{"compound": "SnSeTe", "space_group": "P-3m1, trigonal", "system": "lattice fixed to that of TiSeTe", "method": "r2SCAN+rVV10", "wavenumber of the lowest-lying optical phonon at the Brillouin zone centre (negative if imaginary) [1/cm]": 31.71}